Computed values

a bilayer of GaSe-type Ga2SSe (Se-Ga-Ga-S from the bottom) on GaSe-type Ga2SSe (S-Ga-Ga-Se from the bottom) sliding from AbbA BccB to AbbA CaaC stacking, sites lettered from the bottom, anions in capitals; LDA (remark: not checked against measurements; the LDA lacks long-range dispersion); layer-layer binding energy 8.80 meV Å⁻²
first intermediate in the aqueous cleavage of the Si-As bond of SiF3-AsH2 (a cluster model of arsenic-doped silicon) by water, 3 further explicit waters, in pure water, associative path; at this point: adduct; ωB97M-V/SMD//B3LYP-D4; Si–As(leaving group) Wiberg bond index 0.91; charge of the central Si in Knizia's intrinsic atomic orbital scheme 1.72 e; q_IAO(leaving As) -0.13 e; Si-O Wiberg bond order (new bond) 0.57
SiBr₂CH₃(ads) → CH₃(ads) + SiBr₂(ads) on ZrSi₂(021) (Si termination, axis order c < a < b); RPBE//rev-vdW-DF2 (remark: not checked against measurements); energy change of the surface reaction, each species adsorbed on its own -0.28 eV
bare Ni(111) surface, ordered monolayer of the carboxylic acid C12H24O3 (R-COOH → RCOO* + ½ H2, R = 11-hydroxyundecyl), 3.85 molecules per square nanometre, with 1 in the computational cell; optB88-vdW on rev-vdW-DF2 geometries (remark: not checked against measurements); ΔE_rxn per molecule (vs uncoated surface + gas, negative if favourable) -2.31 eV
Si(100)-(2×1), with one OH and one H on each dimer, and every OH on the same side of the row, N atom (in C16H41HfN4; bonded to 2 C and Hf; one of 3 alike) of reacted Hf(NEt2)4 (turned into C16H41HfN4 (with H from the slab, on O)), coverage 0.42 per nm²; HSE06 ΔSCF on r2SCAN+rVV10 geometries (remark: its lab check passed, but had no case like this; the surface is metastable, as it has a lower form; other products may be lower); BE(N 1s) relative to E_vac of the surface prior to adsorption (single-line experimental calibration) 402.09 eV
oxygen vacancy near the a-Al₂O₃/a-SiO₂ interface, 6.1 Å into the amorphous SiO2 from interface 1, total charge 0, reaction: among the atoms of Si-Si + HF, a step that breaks F-H and forms Si-H and Si-F; RPBE (remark: one path at one site in one model; may include a change elsewhere in the stack; the reactants have a lower arrangement; not checked against measurements); energy change of the reaction (products minus reactants) -3.89 eV
MoO2(acac)2 adsorbed on Mo(110) precovered with 14.3 Zn per nm², 1.75 nm² cell, acac: acetylacetonate; optB88-vdW//rev-vdW-DF2 (remark: the same calculation in rev-vdW-DF2 missed its lab check on clean surfaces); ΔE_ads (negative for stable adsorption) -1.95 eV
AlMo₃ (space group Pm3̄n), vacancy-mediated W diffusion, occupying the Mo lattice site, associated with a missing Mo atom; PBEsol on r2SCAN geometries (remark: the same calculation in r2SCAN missed its lab check); activation energy for diffusion with a frozen-in vacancy concentration 3.48 eV
the aqueous cleavage of the Si-O bond of Si(OH)2F-OSiH3 (a cluster model of SiO2) by H3PO4, 1 further explicit water, etchant at 1 mol/L, associative path; LC-ωPBE-D3(BJ)/SMD//B3LYP-D4 (remark: this method missed its lab check; in ωB97M-V/SMD it lies below a neighboring minimum, so is no barrier from that side); free energy of the third transition state (Si-O bond breaking) with respect to the isolated reactants at 25 °C 53.6 kJ/mol
α-cristobalite SiO₂(101) slab bearing 4.9 single silanols (≡Si-OH) per square nanometer of surface, band of the Si-O stretch of O bonded to Hf and Si (mixed with the Hf-O stretch of O bonded to Hf and Si; one mode per cell) at the reacting site before the step O-HfCl3* + iPrOH → O-HfCl2(OiPr)* + HCl (earlier: HfCl4 binds at O-H and loses Cl as HCl), 1.6 nm² supercell; PBEsol (remark: not checked against measurements); IR intensity per cell from the dynamic dipole normal to the surface 350 km/mol
vanadium trialuminide (space group I4/mmm), antisite mixing between the sublattices, D022 ordering, S = 0.00 on a scale where 1 is full order and 0 complete disorder, spin-polarized from parallel moments, frozen ions, averaged over all directions, 1/ρ = 1/ρ↑ + 1/ρ↓; PBEsol + Kubo-Greenwood (remark: not checked against measurements; spin mixing could raise it; a cell changed shape, which a film might not allow); residual (zero-temperature) resistivity 136 micro-ohm cm
hydroxylated (0001) surface of α-Al₂O₃ with a bridging OH density of 15.3 nm⁻², reaction (O)2AlMe* + H2O → (O)2Al(OH)* + CH4 (co-reactant's ligand exchange; following O-H* + AlMe3 → O-AlMe2* + CH4 and then O-H* + O-AlMe2* → (O)2AlMe* + CH4; the grafted Al is bonded to two O and one OH of the surface), surface cell area 1.37 nm²; transition-state theory on RPBE//r2SCAN+rVV10 (remark: r2SCAN+rVV10 missed its lab check on barriers); common logarithm of the barrier-crossing frequency per free site, in s⁻¹, from the gas at 1 Torr and 100 °C -10.6; common logarithm of the barrier-crossing frequency per free site, in s⁻¹, from the gas at 1 Torr and 200 °C -8.0; common logarithm of the barrier-crossing frequency per free site, in s⁻¹, from the gas at 1 Torr and 300 °C -6.3; common logarithm of the barrier-crossing frequency per free site, in s⁻¹, from the gas at 1 Torr and 400 °C -5.1; log₁₀ of the first-order rate constant for reaction from the adsorbed state, in s⁻¹, at 100 °C -3.0; log₁₀ of the first-order rate constant for reaction from the adsorbed state, in s⁻¹, at 200 °C 0.2
amorphous Ga-Zn oxide (Ga:Zn = 1:1), O atom (bonded to 2 Ga and 1 Zn; 3.35 Å from the defect) at an O vacancy (charge 0; the missing O was bonded to 3 Ga; nearest metals Ga at 1.5 Å, Ga at 1.9 Å, Ga at 2.1 Å, Zn at 3.2 Å and Zn at 3.6 Å); HSE06 on r2SCAN geometries (remark: such values missed their lab check; a learned potential made the glass; includes a lasting rearrangement of the glass); ¹⁷O quadrupolar coupling constant C_Q 4.51 MHz
β-gallium oxide, Ca-Hf pair (Ca_Ga–Hf_Ga), most stable geometry for each charge state; HSEsol (remark: not checked against measurements); relaxation volume (charge state +1, electron reservoir at the VBM) 18.0 Å3; relaxation volume at charge +1, Fermi level at the bottom of the conduction band 25.1 Å3
fully passivated Ge(100)-2×1 with one OH on each dimer atom along one side of the row and one H on each along the other, band of the Ge-O stretch of OH bonded to Ge (4 modes per cell) at the reacting site before the step O-H* + SiMe3(NMe2) → O-SiMe3* + HNMe2, 1.3 nm² supercell; r2SCAN+rVV10; ω_harm (lowest mode of the band) 639 1/cm; highest harmonic frequency in the band 658 1/cm
(0001) face of ruthenium with 25% of its hcp hollows filled by oxygen in a 2×2 superstructure, Cl atom (bonded to W, and to Ru of the surface; one of 2 alike) of intact adsorbed WCl5, surface concentration Γ = 0.99 nm⁻²; r2SCAN+rVV10; d(Cl–W) 2.43 Å; distance from adsorbate Cl to the bonded surface Ru atom 2.46 Å; vertical distance above the highest heavy atom of the adsorbate-free surface 1.3 Å
fragmentation of surface-bound SiH₃N(C(CH₃)(NCH(CH₃)₂))(CH(CH₃)₂) into the adsorbates N,N'-diisopropylacetamidinate and SiH₃ on the cobalt/silicon-terminated (110) face of CoSi₂, iPr-amd: N,N'-diisopropylacetamidinate; harmonic transition-state theory on rev-vdW-DF2 (remark: this method missed its lab check on barriers; a lower, chelated state may have been missed; the path may rise further; it probably has a faster way to split; only an estimate, as no saddle converged); 200 °C forward rate constant, log10(k/s⁻¹) 12.4; 300 °C forward rate constant, log10(k/s⁻¹) 12.4; 400 °C forward rate constant, log10(k/s⁻¹) 12.4
4H-SiC (space group P63mc), Al on Si's site next to Sc on Si's site, 4H polytype, charge -1, spin 1/2, on the hexagonal site of Si and the quasi-cubic site of Si, about Cs symmetry; r2SCAN on HSE06 geometries; total net spin on aluminum atoms 0.01 electrons; total net spin on carbon atoms 0.86 electrons; total net spin on scandium atoms 0.11 electrons; total net spin on silicon atoms 0.02 electrons
rutile TiO2 (space group P42/mnm), Co on Ti's site, charge 0, spin 1/2, about C1 symmetry, nucleus: O with 1 Co at 1.85 Å and 2 Ti at 1.96 to 2.06 Å, 1.85 Å from the atom with the most spin; HSE06 (remark: a lower, rearranged state exists); ¹⁷O Fermi contact term -0.96 MHz; electron–nuclear dipolar coupling constant T for ¹⁷O (A∥ = A_iso + 2T) -14.8 MHz; e²qQ/h for ¹⁷O -6.12 MHz; quadrupolar asymmetry parameter ηQ 0.15; integrated spin magnetization in the atom's Voronoi volume 0.029 electrons; PAW-sphere p spin population of the atom 0.022 electrons
Ta (space group Im-3m), kink in the step along [1-11] on the (110) surface, unreconstructed, from the vicinal (13 11 -4) surface with kinks 9.5 Å apart and terraces 9.6 Å wide, for the Ta atom with 9 neighbours within 3.41 Å; PBEsol; outward relaxation perpendicular to the vicinal surface relative to the bulk-terminated position -0.15 Å; mean bond strain with respect to the bulk crystal -2.2 %; centre of the occupied d band (εd − EF) -1.56 eV
amorphous mixed oxide of indium, gallium and zinc in the atomic proportions 5:1:3, O atom (neighbours Zn at 1.93 Å (which has 4 O), Zn at 1.98 Å (4 O), Zn at 2.00 Å (4 O), In at 2.35 Å (5 O); 3.05 Å from the defect) at an O vacancy holding one H (charge +1; as H on metal; the missing O was bonded to 3 In and 1 Zn; nearest metals Zn at 1.9 Å, In at 2.1 Å, In at 2.2 Å, In at 2.8 Å and Zn at 3.0 Å); HSE06 on r2SCAN geometries (remark: such values missed their lab check; a learned potential made the glass); ¹⁷O quadrupolar coupling constant C_Q 5.64 MHz; ηQ 0.46
Ti interstitial in a-Si₄O₅N₂, q = +2, EF = Eg/2 above the VBM, average of the lowest-energy sites of all cells; HSE06 on r2SCAN geometries (remark: not checked against measurements; a learned potential made the glass; charge or spin leaves the guest in some cells; an electronic state is unsure); solution energy relative to a free Ti atom -3.17 eV
niobium carbide (space group Fm3̄m), Pd solute, element-rich limits at μi = μi(pure element) or where a vacancy formation energy reaches zero, other compounds neglected; optB86b-vdW on r2SCAN geometries (remark: the same calculation in r2SCAN missed its lab check; this route is in doubt); equilibrium Ea for Nb-vacancy-assisted diffusion from the ground-state site, Nb-rich 7.94 eV; equilibrium Ea for C-vacancy-assisted diffusion from the ground-state site, Nb-rich 3.02 eV; equilibrium Ea for Nb-vacancy-assisted diffusion from the ground-state site, C-rich 7.57 eV; equilibrium Ea for C-vacancy-assisted diffusion from the ground-state site, C-rich 3.14 eV
aluminum nitride, N-site As (As_N), net spin moment: 1 μB for charge +3, 2 μB for charge +2; HISS (remark: the spin is unsure; a lower electronic state was found; one vibration describes it poorly; such barriers missed their lab check, and real ones can be far lower); classical hole capture barrier at charge +2 from the configuration coordinate diagram 0.28 eV
AlInP₂ (space group P4̄m2), Al-site Ti (Ti_Al); r2SCAN; Ti–P nearest-neighbour bond length for charge 0 2.45 Å; off-center displacement of Ti (charge state 0) 0.00 Å; Ti–P nearest-neighbour bond length for charge -1 2.47 Å; off-center displacement of Ti (charge state -1) 0.01 Å
gaseous SiMe2(OSiMe3), name: dimethyl(trimethylsiloxo)silicon; G0W0@ωB97X-D3(BJ)//ωB97X-D3(BJ) (remark: not checked against measurements); EB of occupied level 1 (numbered from the HOMO, degenerate levels grouped) 7.5 eV; EB of occupied level 2 (numbered from the HOMO, degenerate levels grouped) 10.4 eV; EB of occupied level 3 (numbered from the HOMO, degenerate levels grouped) 10.7 eV; EB of occupied level 4 (numbered from the HOMO, degenerate levels grouped) 11.1 eV; EB of occupied level 5 (numbered from the HOMO, degenerate levels grouped) 12.4 eV; EB of occupied level 6 (numbered from the HOMO, degenerate levels grouped) 12.8 eV
reaction AlI3* → AlI2* + I* on Al-terminated γ-TiAl(110) precovered with 8.8 Cl per nm², 1.37 nm² surface supercell; RPBE//rev-vdW-DF2 (remark: the layer has a lower arrangement that the search missed; the surface itself rearranges; the layer rearranges into a higher form than its reference, and a lower one may exist; the search may have missed a lower arrangement of the layer; may include a further rebuilding of the surface; the layer is metastable; the clean surface's value is doubtful; it binds differently on the clean surface); change in transition-state energy from the clean surface, with both energies relative to the gas 1.65 eV
*CH₃C(O)CHC(CH₂)O + *O → *CH₂C(O)CHC(CH₂)O + *OH on Rh(100); RPBE//rev-vdW-DF2 (remark: not checked against measurements); energy change of the surface reaction, each species adsorbed on its own -0.46 eV
rhombohedral bismuth telluride (space group R3̄m), Te-site Se (Se_Te), site 3a, first shell 6 × Bi at 3.27 Å on average, in the dopant's best-case growth limit, with Se at -0.82 eV and Te at -0.45 eV versus their elemental reference phases; r2SCAN+rVV10 with HSE06 band edges (remark: not checked against measurements); formation energy at the VBM for charge state 0 0.11 eV; E_form (EF at midgap) 0.11 eV
bare Co(0001), Cl atom (bonded to Ta, and to Co of the surface; one of 2 alike) of intact adsorbed TaCl5, coverage 1.19 per nm²; r2SCAN on r2SCAN+rVV10 geometries; Cl Bader charge (ground state) -0.55 e; final-state Bader charge of Cl, including the core-hole charge -0.03 e; extra electrons in the adsorbate's Bader volumes with the core hole relative to the ground state (overestimate of charge transfer) 0.71
magnesium- and silicon-codoped wurtzite AlN, with 16.7% and 16.7% of cation sites occupied, respectively, uniform switching path through layered-hexagonal, (0001) film, ε_biax = 0%, one quasirandom Al₃₂Mg₈Si₈N₄₈ cell; r2SCAN+rVV10; volume per cation site (TS) 18.68 Å3; c/a ratio at the saddle point 1.426; computed energy band gap (at the transition state) 3.59 eV
C (space group Fd-3m), Sn on C's site next to a vacancy of C, charge +1, spin 1/2, about C2h symmetry, nucleus: C with 4 C at 1.51 to 1.56 Å, 1.51 Å from the atom with the most spin, mean of 4 alike; HSE06; A_iso(¹³C) -9.05 MHz; ¹³C anisotropic hyperfine parameter b (A∥ = a + 2b) 1.51 MHz; integrated spin magnetization in the atom's Voronoi volume 0.003 electrons; atomic s spin population ρs (PAW sphere) -0.001 electrons